1. BiSbSTeSe (Cm), biaxially strained by +1% in the (100) plane: B1WC calculated band gap 0.68 eV
2. In2Ga2TeSe5 (Cm): rVV10 shear modulus (Hill average) 14.26 GPa, Young's modulus (Hill average) 37.40 GPa, highest zone-centre vibration of the computed cell 251.1 cm⁻¹, energy of mixing from InGaSe3 and InGaTe3 in the Cmc21 structure 1.366 meV/atom, Poisson's ratio (Hill average) 0.311